| crystal | symmetry | theory | formation energy [eV/atom] |
|---|---|---|---|
| Co3Pd | R-3m | r2SCAN | 0.07 |